First-principles data

At the r2SCAN+U, with Ce⁴⁺ and U = 5 eV level, cerium manganese chloride (CeMnCl6) in P42nm (U: 5, valence: 4) shows a lowest empty 4f level in r2SCAN+U of 1.2 eV.